First-principles data

DFT (PBEsol) run on Rh5 Ta4 in I4/mmm (remark: doubtful: the cell is unstable against strain in DFT) finished: elastic stiffness constant C11 = 145.1 GPa, elastic stiffness constant C12 = 442.4 GPa, elastic stiffness constant C13 = 220.0 GPa, elastic stiffness constant C33 = 325.5 GPa, elastic stiffness constant C44 = 155.1 GPa
HISS run on C1 N2 Nb2 Ti1 in I4/mmm finished: D(E) averaged from about 0.2 eV below to about 0.2 eV above E_F = 0.257 states/eV per atom
r2SCAN meta-GGA run on As1 H4 K4 P3 in P1 (remark: doubtful: it includes the strain energy of another functional's geometry) finished: ΔH_mix relative to KPH (P1) and KAsH (P1) = 3.495 meV atom⁻¹
r2SCAN+SOC run on Nb1 Pt2 Ru1 in P4/mmm (remark: doubtful: it includes the strain energy of another functional's geometry) finished: enthalpy of formation = -0.6 eV atom⁻¹
SCAN run on C2 Si1 Ti1 in Pmc2₁, (010) surface plane, d_slab = 11.9 Å finished: electron affinity (EA) = 3.3 eV
HSE06 hybrid DFT run on Ag9 Cu1 in P4/mmm, (101) surface plane, d_slab = 11.3 Å (remark: doubtful: it includes the strain energy of another functional's geometry) finished: γ_surf = 0.9 J/m^2
HSE06 hybrid DFT run on Hf4 Mg1 S8 in C2/m, neutral V_Hf (site 1 of 2), 26-atom supercell, referenced to the pure elements (remark: doubtful: it includes the strain energy of another functional's geometry) finished: defect formation enthalpy ΔH_f = 3.0 eV
DFT (PBEsol) run on Mg5 Zn4 in I4/mmm, (100) surface plane, d_slab = 8.7 Å finished: γ_surf = 0.8 J/m^2
r2SCAN meta-GGA run on dititanium carbide in P6̄2m finished: volume = 12 Å^3/atom
MS-PBEl run on Mo1 S1 Te1, two-dimensional crystal finished: E_vac − E_VBM = 5.2 eV
HSE06 hybrid DFT run on Ag1 Al2 Si1 Sr1 in Imm2, (010) surface plane, d_slab = 10.9 Å finished: D(E) averaged from about 0.2 eV below to about 0.2 eV above E_F = 0.315 states/eV per atom
r2SCAN meta-GGA run on Br12 Ni1 Sc7 in R3̄, neutral V_Br (site 2 of 2), supercell size: 40 atoms finished: max. atomic spin moment m_s = 0.717 Bohr magnetons
HSE06 hybrid DFT run on Ga1 La2 Pt3 Si4 in P4̄m2, neutral V_Si (site 1 of 3), 30-atom supercell, referenced to the pure elements (remark: doubtful: it includes the strain energy of another functional's geometry) finished: defect formation enthalpy ΔH_f = 2.1 eV
HSE06 hybrid DFT run on CrRu3 in P-6m2, (11-20) surface, 4.0 Å film (remark: doubtful: it includes the strain energy of another functional's geometry) finished: γ_surf = 3.0 J/m^2
HISS run on Mn3 Rh2 Se8 in C2/m (remark: not the ground state) finished: calculated bandgap energy = 0.0 eV
r2SCAN meta-GGA run on YScB4 in P6/mmm, neutral Y-on-Sc antisite, 24-atom cell, from the pure elements finished: defect formation enthalpy ΔH_f = 1.1 eV